First-principles data

Formula  Symmetry  Case  Functional  Result
Co  P63/mmc  (11-20) surface, 16.0 Å slab, relaxed in the 1×1 cell, cut between atomic planes 1.23 Å apart, for the Co atom 2.37 Å below the outermost atom  PBEsol  outward displacement from the ideal bulk position 0.00 angstrom; in-plane shift Δr∥ from the bulk lattice site 0.00 angstrom; Bader charge 0.02 e; shortest Co-Co interatomic distance 2.367 angstrom; atomic moment μat 1.67 μB
elemental rhodium (Rh)  Fm-3m  kink in the A-type step on the (111) surface, unreconstructed, from the vicinal (659) surface with kinks 9.3 Å apart and terraces 8.8 Å wide, for the Rh atom with 8 neighbours within 3.20 Å  PBEsol  displacement Δz from the ideal bulk site along the outward normal of the vicinal surface -0.10 angstrom; average change from bulk in the lengths of bonds to neighboring atoms -1.2 %; centroid of the occupied d-projected DOS with respect to EF -2.46 eV
iridium (Ir)  Fm-3m  kink in a step parallel to the [1-10] direction on the (110) facet, unreconstructed, from the vicinal (10 11 -2) surface with kinks 10.8 Å apart and terraces 10.1 Å wide, for the Ir atom with 10 neighbours within 3.25 Å  PBEsol  displacement Δz from the ideal bulk site along the outward normal of the vicinal surface 0.02 angstrom; average change from bulk in the lengths of bonds to neighboring atoms -0.5 %; centroid of the occupied d-projected DOS with respect to EF -3.43 eV